{"compound": "Ga5ZnFe2", "space_group": "Pnnm, #58", "method": "DFT-r2SCAN", "mass per unit volume [g/cm3]": 6.96, "decomposition energy (negative if stable) [meV per atom]": 34, "E_coh [eV/atom]": 3.18, "DOS at E_F [per eV per atom]": 0.01}
{"compound": "Bi2B2O3Te3", "space_group": "R32, #155", "method": "r2SCAN+rVV10", "mass per unit volume [g/cm3]": 6.21, "decomposition energy (negative if stable) [meV per atom]": 39, "E_coh [eV/atom]": 4.76}
{"compound": "Co3Rb3F14", "space_group": "C2/m, #12", "method": "r2SCAN+U", "mass per unit volume [g/cm3]": 3.72, "decomposition energy (negative if stable) [meV per atom]": 10}
{"compound": "NaNO3", "space_group": "P63/mmc, #194", "method": "DFT-r2SCAN", "mass per unit volume [g/cm3]": 1.91, "E_coh [eV/atom]": 3.81, "experimental value": "NaNO3 (R-3c): cohesive energy 1795.4 kJ/mol (enthalpy of atomisation at 298.15 K); NaNO3 (soda niter, R-3c): density 2.27 g/cm³"}
{"compound": "WSc2B6", "space_group": "P6/mmm, #191", "method": "DFT-PBE", "mass per unit volume [g/cm3]": 6.71, "decomposition energy (negative if stable) [meV per atom]": 35, "E_coh [eV/atom]": 6.80, "DOS at E_F [per eV per atom]": 0.11}
{"compound": "Mo3Ca2O8", "space_group": "P63mc, #186", "method": "DFT-r2SCAN", "mass per unit volume [g/cm3]": 5.04, "decomposition energy (negative if stable) [meV per atom]": 35, "E_coh [eV/atom]": 5.88}
{"compound": "KNaP3", "space_group": "Fmmm", "method": "r2SCAN+rVV10", "mass per unit volume [g/cm3]": 2.15, "decomposition energy (negative if stable) [meV per atom]": 17, "E_coh [eV/atom]": 3.03}
{"compound": "FeAgS2", "space_group": "P-4m2, #115", "method": "DFT-r2SCAN", "mass per unit volume [g/cm3]": 4.55, "E_coh [eV/atom]": 3.78, "experimental value": "FeAgS2 (chalcopyrite, I-42d): density 4.53 g/cm³"}
{"compound": "PdCoTl2Cl6", "space_group": "P4/mmm, #123", "method": "r2SCAN+U+rVV10", "mass per unit volume [g/cm3]": 5.59, "decomposition energy (negative if stable) [meV per atom]": 20}
{"compound": "PbNaSb", "space_group": "P63mc, #186", "method": "DFT-r2SCAN", "mass per unit volume [g/cm3]": 5.98, "decomposition energy (negative if stable) [meV per atom]": -20, "E_coh [eV/atom]": 2.47}
{"compound": "PdP2O6", "space_group": "I4122, #98", "method": "DFT-PBE", "mass per unit volume [g/cm3]": 1.70, "decomposition energy (negative if stable) [meV per atom]": 58, "E_coh [eV/atom]": 4.91}
{"compound": "HgAgF8", "space_group": "P-1, #2", "method": "DFT-PBE", "mass per unit volume [g/cm3]": 4.31, "decomposition energy (negative if stable) [meV per atom]": 6, "E_coh [eV/atom]": 2.04, "DOS at E_F [per eV per atom]": 0.80}
{"compound": "Ta2NiSe3S2", "space_group": "Cmcm, #63", "method": "r2SCAN+rVV10", "mass per unit volume [g/cm3]": 7.09, "decomposition energy (negative if stable) [meV per atom]": 12, "E_coh [eV/atom]": 5.41, "DOS at E_F [per eV per atom]": 0.19}
{"compound": "InTlCl2", "space_group": "P-1, #2", "method": "r2SCAN+rVV10", "mass per unit volume [g/cm3]": 5.71, "decomposition energy (negative if stable) [meV per atom]": 19, "E_coh [eV/atom]": 3.02}
{"compound": "Zr4Lu4O3", "space_group": "I4/mmm, #139", "system": "no spin", "method": "DFT-r2SCAN", "mass per unit volume [g/cm3]": 9.15, "E_coh [eV/atom]": 5.99, "DOS at E_F [per eV per atom]": 0.842}
{"compound": "Re2TaB", "space_group": "Pnma, #62", "method": "DFT-PBE", "mass per unit volume [g/cm3]": 17.66, "decomposition energy (negative if stable) [meV per atom]": 21, "E_coh [eV/atom]": 7.93, "DOS at E_F [per eV per atom]": 0.29}
{"compound": "CoW", "space_group": "P4/mmm, #123", "method": "DFT-r2SCAN", "mass per unit volume [g/cm3]": 15.21, "decomposition energy (negative if stable) [meV per atom]": 130, "E_coh [eV/atom]": 6.22, "DOS at E_F [per eV per atom]": 0.43}
{"compound": "MnTeO4", "space_group": "I41md", "method": "PBE+U", "mass per unit volume [g/cm3]": 5.57, "DOS at E_F [per eV per atom]": 0.23}
{"compound": "FeO", "space_group": "P-62m, #189", "method": "r2SCAN+U", "mass per unit volume [g/cm3]": 5.84, "decomposition energy (negative if stable) [meV per atom]": 112, "experimental value": "FeO (wüstite, Fm-3m): density 5.7 g/cm³"}
{"compound": "PuSiO4", "space_group": "I41/amd, #141", "method": "DFT-r2SCAN", "mass per unit volume [g/cm3]": 7.39, "decomposition energy (negative if stable) [meV per atom]": 44, "E_coh [eV/atom]": 6.47, "experimental value": "density 7.366 g/cm³ (α, tetragonal)"}
{"compound": "NaLi4Pt2Bi2", "space_group": "P3m1", "method": "DFT-r2SCAN", "mass per unit volume [g/cm3]": 8.81, "E_coh [eV/atom]": 3.08, "DOS at E_F [per eV per atom]": 0.186}
{"compound": "KLiN2O6", "space_group": "R-3, #148", "method": "DFT-r2SCAN", "mass per unit volume [g/cm3]": 2.25, "decomposition energy (negative if stable) [meV per atom]": 16, "E_coh [eV/atom]": 3.93}
{"compound": "SnSr2", "space_group": "P-62m, #189", "method": "DFT-PBE", "mass per unit volume [g/cm3]": 4.17, "decomposition energy (negative if stable) [meV per atom]": 29, "E_coh [eV/atom]": 2.73, "DOS at E_F [per eV per atom]": 0.04, "experimental value": "SnSr2 (NiSiTi type, Pnma): density 4.29 g/cm³ (X-ray diffraction)"}
{"compound": "Pt5Sc3", "space_group": "P4/mmm, #123", "method": "DFT-PBE", "mass per unit volume [g/cm3]": 13.62, "E_coh [eV/atom]": 6.06, "DOS at E_F [per eV per atom]": 0.51}